Mn3Fe4 (space group C2/m), (110) surface, 11.4 Å thick film | GGA-PBEsol (remark: doubtful) | density of states within about 0.2 eV of the Fermi energy 1.358 states/eV per atom | spin polarization near the Fermi level 21.63 % | highest spin moment of any atom 2.381 μB
ScHfN2 (space group P4/mmm), (110) surface, 4.5 Å thick film | LDA | density of states within about 0.2 eV of the Fermi energy 0.312 states/eV per atom
NbIr2 (space group I41/amd), (101) surface, 7.7 Å thick film | r²SCAN | density of states within about 0.2 eV of the Fermi energy 0.742 states/eV per atom
SrPtAs (space group P-6m2) | HSE06 | density of states within about 0.2 eV of the Fermi energy 0.385 states/eV per atom | average Fermi velocity 7.496 10⁵ m/s